* Si-N bond breaking in silicon nitride (modeled by the cluster Si(NHSiH3)2(NH2)-NH2) by an aqueous F⁻/NH4⁺ etchant, 3 further explicit waters, etchant at 1 mol/L, its parts already together, an alternative to the lowest path found, associative path: ωB97M-V/SMD//B3LYP-D4 (remark: this method missed its lab check; ωB97M-V's Si-N barriers are far below those from measured etch rates) Gibbs energy barrier at 25 °C (largest rise from the reactants or any minimum reached first) 44.1 kJ/mol
* aqueous F⁻ cleavage of the B-N bond of the B(NH2)2-NHB(NH2)2 cluster, a model of boron nitride, 3 further explicit waters, etchant at 1 mol/L, associative path: ωB97M-V/SMD//B3LYP-D4 (remark: this method missed its lab check) Gibbs energy barrier at 25 °C (largest rise from the reactants or any minimum reached first) 120.1 kJ/mol, log10 of the Eyring rate per bond in s⁻¹ (25 °C, 1 mol/L of etchant) -8.2, log10 of the second-order Eyring rate constant per bond in L mol⁻¹ s⁻¹ (25 °C, dilute limit) -8.2
* cleavage of the Si–O bond by aqueous F⁻ in the Si(GeH3)3-OH cluster model of SiGe, 3 further explicit waters, etchant at 1 mol/L, associative path: LC-ωPBE-D3(BJ)/SMD//B3LYP-D4 (remark: this method missed its lab check) Gibbs energy barrier at 25 °C (largest rise from the reactants or any minimum reached first) 93.7 kJ/mol, log10 of the Eyring rate per bond in s⁻¹ (25 °C, 1 mol/L of etchant) -3.6
* the aqueous cleavage of the In-P bond of In(OH)2(H2O)-PH2 (a cluster model of InP) by HF, 4 further explicit waters, etchant at 1 mol/L, a path on which the metal first binds the new group: r2SCAN-D4/SMD//B3LYP-D4 (remark: this method missed its lab check; the metal has fewer neighbors than in many solids, so may react far more easily than its film; the metal may hold too few waters; ωB97M-V's barriers on metals are below measured ones) Gibbs energy barrier at 25 °C (largest rise from the reactants or any minimum reached first, even off the path) 71.1 kJ/mol, log10 of the Eyring rate per bond in s⁻¹ (25 °C, 1 mol/L of etchant) 0.3
* oxidative attack of H2O2 on the Si–Si bond of SiH2(SiH3)–SiH3 (a cluster representing silicon) in water, 2 further explicit waters, etchant at 1 mol/L, multistep oxidation: ωB97M-V/C-PCM//B3LYP-D4 (remark: this method missed its lab check) Gibbs energy barrier at 25 °C (largest rise from the reactants or any minimum reached first) 128.2 kJ/mol, log10 of the Eyring rate per bond in s⁻¹ (25 °C, 1 mol/L of etchant) -9.7
* aqueous-phase scission of the silicon–germanium bond in SiH3-GeH3 (a molecular model for SiGe) by the NH2O⁻ ion, 3 further explicit waters, etchant at 1 mol/L, associative path: PBE0-D3(BJ)/SMD//B3LYP-D4 (remark: this method missed its lab check; ωB97M-V's barriers for Ge and SiGe are far above those from measured etch rates) Gibbs energy barrier at 25 °C (largest rise from the reactants or any minimum reached first) 51.7 kJ/mol, log10 of the Eyring rate per bond in s⁻¹ (25 °C, 1 mol/L of etchant) 3.7
* aqueous reaction of H3PO4 with HfF3-NHHf(OH)3 (a model cluster for the oxidised surface of hafnium nitride) that breaks the Hf–N bond, 3 further explicit waters, etchant at 1 mol/L, a path on which the metal first binds the new group: r2SCAN-D4/SMD//B3LYP-D4 (remark: this method missed its lab check; the metal has fewer neighbors than in many solids, so may react far more easily than its film; the metal may hold too few waters; ωB97M-V's barriers on metals are below measured ones; forms with a further bridge, which can be much lower, were left out) Gibbs energy barrier at 25 °C (largest rise from the reactants or any minimum reached first) 60.8 kJ/mol, log10 of the Eyring rate per bond in s⁻¹ (25 °C, 1 mol/L of etchant) 2.1
* oxidative attack of ClO⁻ on the Si–Si bond of the SiF3–SiH3 cluster model of Si in water, 3 further explicit waters, etchant at 1 mol/L, a second alternative to the lowest path found, multistep oxidation: DLPNO-CCSD(T)/CBS//B3LYP-D4 plus ωB97M-V/SMD solvation (remark: this method missed its lab check; rough, as a constrained structure stands in for a saddle; only the oxidant's O transfer was searched, and its Cl transfer may be much faster) Gibbs energy barrier at 25 °C (largest rise from the reactants or any minimum reached first) 63.2 kJ/mol
* reaction Si(SiH3)(OH)2-SiH3 + H2O (Si-Si cleavage, aqueous, Si cluster model), 2 further explicit waters, in pure water, direct path with no adduct: r2SCAN-D4/SMD//B3LYP-D4 (remark: this method missed its lab check; a lower path may exist) Gibbs energy barrier at 25 °C (largest rise from the reactants or any minimum reached first) 89.1 kJ/mol, log10 of the Eyring rate per bond in s⁻¹ (25 °C, in pure water) -2.8
* aqueous cleavage of the Si-Si bond of SiH(OH)-SiH2 in the ring SiH(OH)(SiH2)5 (a cluster model of amorphous silicon) by HF2⁻, 3 further explicit waters, etchant at 1 mol/L, associative path: LC-ωPBE-D3(BJ)/SMD//B3LYP-D4 (remark: this method missed its lab check) Gibbs energy barrier at 25 °C (largest rise from the reactants or any minimum reached first) 77.1 kJ/mol, log10 of the Eyring rate per bond in s⁻¹ (25 °C, 1 mol/L of etchant) -0.7
* aqueous Hf-O scission with H2O2 as the etching species (no O-O cleavage, Hf(OH)F2-OHf(OH)3 cluster for HfO2), 3 further explicit waters, etchant at 1 mol/L, a path on which the metal first binds the new group: ωB97M-V/C-PCM//B3LYP-D4 (remark: this method missed its lab check; the metal has fewer neighbors than in many solids, so may react far more easily than its film; the metal may hold too few waters; ωB97M-V's barriers on metals are below measured ones; forms with a further bridge, which can be much lower, were left out) Gibbs energy barrier at 25 °C (largest rise from the reactants or any minimum reached first) 74.2 kJ/mol, log10 of the Eyring rate per bond in s⁻¹ (25 °C, 1 mol/L of etchant) -0.2
* aqueous-phase OH⁻-induced Zn–O cleavage of Zn(OH)(H2O)2–OSn(OH)3 (a cluster representing an oxide of In, Ga, Zn or Sn, such as IGZO or ITO), 3 further explicit waters, etchant at 1 mol/L, hydrolysis: PBE0-D3(BJ)/SMD//B3LYP-D4 (remark: this method missed its lab check; the metal has fewer neighbors than in many solids, so may react far more easily than its film; the metal may hold too few waters; ωB97M-V's barriers on metals are below measured ones; forms with a further bridge, which can be much lower, were left out) Gibbs energy barrier at 25 °C (largest rise from the reactants or any minimum reached first) 45.4 kJ/mol, log10 of the Eyring rate per bond in s⁻¹ (25 °C, 1 mol/L of etchant) 4.8
* aqueous-phase scission of the silicon–oxygen bond in SiF3-OSiH3 (a molecular model for SiO2) by the HF2⁻ ion, 1 further explicit water, etchant at 1 mol/L, associative path: DLPNO-CCSD(T)/CBS//B3LYP-D4 plus ωB97M-V/SMD solvation (remark: this method missed its lab check; with so few waters the barrier may be far off) Gibbs energy barrier at 25 °C (largest rise from the reactants or any minimum reached first) 31.6 kJ/mol, log10 of the Eyring rate per bond in s⁻¹ (25 °C, 1 mol/L of etchant) 7.3
* aqueous reaction SiF3-NHSiH3 + F⁻ (Si–N cleavage, SiN_x cluster model), 4 further explicit waters, etchant at 1 mol/L, associative path: LC-ωPBE-D3(BJ)/SMD//B3LYP-D4 (remark: this method missed its lab check; ωB97M-V's Si-N barriers are far below those from measured etch rates) Gibbs energy barrier at 25 °C (largest rise from the reactants or any minimum reached first) 39.3 kJ/mol, log10 of the Eyring rate per bond in s⁻¹ (25 °C, 1 mol/L of etchant) 5.9
* the aqueous cleavage of the Si-H bond of Si(OSiH3)(SiH3)2-H (a cluster model of silicon's native oxide) by water (helped by H3PO4), 3 further explicit waters, etchant at 1 mol/L, an alternative to the lowest path found, associative path: ωB97M-V/C-PCM//B3LYP-D4 (remark: this method missed its lab check) Gibbs energy barrier at 25 °C (largest rise from the reactants or any minimum reached first) 109.5 kJ/mol
* NH3-aided water scission of the Si-O bond in Si(OH)3-OH, in the aqueous phase, 3 further explicit waters, etchant at 1 mol/L, associative path: r2SCAN-D4/SMD//B3LYP-D4 (remark: this method missed its lab check) Gibbs energy barrier at 25 °C (largest rise from the reactants or any minimum reached first) 58.0 kJ/mol, log10 of the Eyring rate per bond in s⁻¹ (25 °C, 1 mol/L of etchant) 2.6
* aqueous Si-B bond cleavage of SiF3-BH3⁻ (boron-doped silicon cluster model) by OH⁻, 3 further explicit waters, etchant at 1 mol/L, associative path: PBE0-D3(BJ)/SMD//B3LYP-D4 (remark: this method missed its lab check; continuum solvation is poor at so high a charge) Gibbs energy barrier at 25 °C (largest rise from the reactants or any minimum reached first) 112.7 kJ/mol, log10 of the Eyring rate per bond in s⁻¹ (25 °C, 1 mol/L of etchant) -7.0
* Ge-Si hydrolysis step in acidic wet etching of SiGe (modeled by the GeH3-SiH3 cluster) with aqueous H3O⁺, 3 further explicit waters, etchant at 1 mol/L, direct path with no adduct: r2SCAN-D4/SMD//B3LYP-D4 (remark: this method missed its lab check; ωB97M-V's barriers for Ge and SiGe are far above those from measured etch rates) Gibbs energy barrier at 25 °C (largest rise from the reactants or any minimum reached first) 187.7 kJ/mol, log10 of the Eyring rate per bond in s⁻¹ (25 °C, 1 mol/L of etchant) -20.1
* Ge–O bond cleavage of the Ge(GeH3)2(OH)–OGeH3 cluster (native GeOx model) by H3PO4 in water, 3 further explicit waters, etchant at 1 mol/L, associative path: PBE0-D3(BJ)/SMD//B3LYP-D4 (remark: this method missed its lab check) Gibbs energy barrier at 25 °C (largest rise from the reactants or any minimum reached first) 39.7 kJ/mol, log10 of the Eyring rate per bond in s⁻¹ (25 °C, 1 mol/L of etchant) 5.8
* the aqueous cleavage of the Ge-Si bond of Ge(SiH3)2(OH)-SiH3 (a cluster model of SiGe) by water (helped by NH3), 3 further explicit waters, etchant at 1 mol/L, an alternative to the lowest path found, direct path with no adduct: ωB97M-V/SMD//B3LYP-D4 (remark: this method missed its lab check; rough, as a constrained structure stands in for a saddle; ωB97M-V's barriers for Ge and SiGe are far above those from measured etch rates) Gibbs energy barrier at 25 °C (largest rise from the reactants or any minimum reached first) 126.1 kJ/mol
* H3PO4-assisted aqueous hydrolysis of the Si-Si bond of SiF2-Si on a cage edge, in a ten-atom silicon cluster model capped with H mimicking a (100) face, 3 further explicit waters, etchant at 1 mol/L, an alternative to the lowest path found, associative path: ωB97M-V/C-PCM//B3LYP-D4 (remark: this method missed its lab check) Gibbs energy barrier at 25 °C (largest rise from the reactants or any minimum reached first) 95.6 kJ/mol
* HCl attack on the Hf-O bond of the cluster Hf(OH)3-OY(OH)2(H2O) representing doped or mixed HfO2, aqueous phase, 3 further explicit waters, etchant at 1 mol/L, its parts already together, a path on which the metal first binds the new group: ωB97M-V/C-PCM//B3LYP-D4 (remark: this method missed its lab check; the metal has fewer neighbors than in many solids, so may react far more easily than its film; the metal may hold too few waters; ωB97M-V's barriers on metals are below measured ones; forms with a further bridge, which can be much lower, were left out) Gibbs energy barrier at 25 °C (largest rise from the reactants or any minimum reached first) 54.5 kJ/mol, log10 of the Eyring rate per bond in s⁻¹ (25 °C, 1 mol/L of preassociated etchant) 3.3
* the aqueous cleavage of the Sn-O bond of Sn(CH3)2(OH)-OSn(OH)2CH3 (a cluster model of a tin-oxo resist) by OH⁻, 3 further explicit waters, etchant at 1 mol/L, hydrolysis: ωB97M-V/C-PCM//B3LYP-D4 (remark: this method missed its lab check; rough, as its top isn't a saddle; the metal has fewer neighbors than in many solids, so may react far more easily than its film; the metal may hold too few waters; ωB97M-V's barriers on metals are below measured ones; forms with a further bridge, which can be much lower, were left out) Gibbs energy barrier at 25 °C (largest rise from the reactants or any minimum reached first) 18.6 kJ/mol, log10 of the Eyring rate per bond in s⁻¹ (25 °C, 1 mol/L of etchant) 9.5
* Si–C scission (cluster: Si(CH3)(OH)2-CH3, model for: low-k OSG, etchant: aq. HF2⁻), 3 further explicit waters, etchant at 1 mol/L, an alternative to the lowest path found, dissociative path: ωB97M-V/C-PCM//B3LYP-D4 (remark: this method missed its lab check; rough, as a constrained structure stands in for a saddle) Gibbs energy barrier at 25 °C (largest rise from the reactants or any minimum reached first) 182.7 kJ/mol
* aqueous-phase scission of the germanium–oxygen bond in Ge(OH)-OGeOH (a molecular model for GeO) by the OH⁻ ion, 3 further explicit waters, etchant at 1 mol/L, associative path: LC-ωPBE-D3(BJ)/SMD//B3LYP-D4 (remark: this method missed its lab check) Gibbs energy barrier at 25 °C (largest rise from the reactants or any minimum reached first) 75.0 kJ/mol, log10 of the Eyring rate per bond in s⁻¹ (25 °C, 1 mol/L of etchant) -0.3
* aqueous reaction in which H2SO5 oxidizes Si(OH)3-H at its Si–H bond, 3 further explicit waters, etchant at 1 mol/L, its parts already together, multistep oxidation: ωB97M-V/SMD//B3LYP-D4 (remark: this method missed its lab check) Gibbs energy barrier at 25 °C (largest rise from the reactants or any minimum reached first) 100.1 kJ/mol, log10 of the Eyring rate per bond in s⁻¹ (25 °C, 1 mol/L of preassociated etchant) -4.7
* Si(SiH3)2(OH)-H cluster (silicon model) with its Si-H bond oxidized by peracetic acid and HF in aqueous solution, 3 further explicit waters, etchant at 1 mol/L, its parts already together, an alternative to the lowest path found, one-step oxidation: r2SCAN-D4/SMD//B3LYP-D4 (remark: this method missed its lab check) Gibbs energy barrier at 25 °C (largest rise from the reactants or any minimum reached first) 62.0 kJ/mol
* cleavage of the Hf–O bond by aqueous F⁻ in the HfF3-OHf(OH)3 cluster model of HfO2, 3 further explicit waters, etchant at 1 mol/L, an alternative to the lowest path found, a path on which the metal first binds the new group: ωB97M-V/SMD//B3LYP-D4 (remark: this method missed its lab check; the metal has fewer neighbors than in many solids, so may react far more easily than its film; the metal may hold too few waters; ωB97M-V's barriers on metals are below measured ones; forms with a further bridge, which can be much lower, were left out) Gibbs energy barrier at 25 °C (largest rise from the reactants or any minimum reached first) 71.9 kJ/mol
* the aqueous cleavage of the Ge-Ge bond of Ge(GeH3)2(OH)-GeH3 (a cluster model of germanium) by HF with H3O⁺, 3 further explicit waters, etchant at 1 mol/L, its parts already together, an alternative to the lowest path found, direct path with no adduct: ωB97M-V/C-PCM//B3LYP-D4 (remark: this method missed its lab check; ωB97M-V's barriers for Ge and SiGe are far above those from measured etch rates) Gibbs energy barrier at 25 °C (largest rise from the reactants or any minimum reached first) 170.8 kJ/mol
* the aqueous cleavage of the Sn-O bond of Sn(OH)2F-OSn(OH)3 (a cluster model of SnO2) by HCl, 3 further explicit waters, etchant at 1 mol/L, its parts already together, a path on which the metal first binds the new group: PBE0-D3(BJ)/SMD//B3LYP-D4 (remark: this method missed its lab check; the metal has fewer neighbors than in many solids, so may react far more easily than its film; the metal may hold too few waters; ωB97M-V's barriers on metals are below measured ones; forms with a further bridge, which can be much lower, were left out) Gibbs energy barrier at 25 °C (largest rise from the reactants or any minimum reached first) 46.2 kJ/mol, log10 of the Eyring rate per bond in s⁻¹ (25 °C, 1 mol/L of preassociated etchant) 4.7
* aqueous-phase scission of the silicon–nitrogen bond in SiF3-N(CH3)SiH3 (a molecular model for SiCN) by the HF2⁻ ion, 3 further explicit waters, etchant at 1 mol/L, associative path: r2SCAN-D4/SMD//B3LYP-D4 (remark: this method missed its lab check; ωB97M-V's Si-N barriers are far below those from measured etch rates) Gibbs energy barrier at 25 °C (largest rise from the reactants or any minimum reached first) 27.8 kJ/mol, log10 of the Eyring rate per bond in s⁻¹ (25 °C, 1 mol/L of etchant) 7.9
* H3PO4-assisted hydrolysis of the Si–N bond in SiH(NH2)2-NHSiH3 (a cluster model of H-rich nitride or polysilazane) in aqueous solution, 3 further explicit waters, etchant at 1 mol/L, associative path: r2SCAN-D4/SMD//B3LYP-D4 (remark: this method missed its lab check; probably overstates the barrier, as another protonated group would leave first; another of the molecules may react from a side branch more easily; ωB97M-V's Si-N barriers are far below those from measured etch rates) Gibbs energy barrier at 25 °C (largest rise from the reactants or any minimum reached first) 41.3 kJ/mol, log10 of the Eyring rate per bond in s⁻¹ (25 °C, 1 mol/L of etchant) 5.6